When NbAuSn2 (Imma) is calculated with r2SCAN, the ρ is 10.02 g/cm³, the formation energy with respect to competing phases is 177 meV/atom, the E$_{coh}$ is 4.07 eV/atom and the density of states at the Fermi energy is 0.52 per eV per atom.
When CrNbO$_{5}$ (Pbcm) is calculated with r²SCAN+U+rVV10 (remark: the magnetic order is undecided), the magnetization M is 0.14 Bohr magnetons per atom.
We ran r2SCAN on BaCo$_{2}$N$_{3}$Nb (Pm) and found that its magnetization M is 0.00 Bohr magnetons per atom.
We ran r2SCAN on the (11-24) surface of LaGaAl (P63/mmc) and found that its work function is 3.56 eV.